Q: What does r²SCAN give for Ta4V5 in P-3m1?
A: The theoretical energy gap is 0.00 eV.